Task: estimate the WC result for the (1 0 0) surface of SrMg$_{2}$In$_{6}$ [#71] (6.7-Å-thick slab) (remark: doubtful: the cells may differ in a second way, such as a distortion that only some of them made, so their differences needn't come from the stated change).
Answer: workfunction 3.2 eV

Q: What does DFT (r2SCAN) give for the (10$\bar{1}$0) surface of rhombohedral BaBiO$_{3}$ [#148] (5.3-Å-thick slab)?
A: The workfunction is 4.9 eV.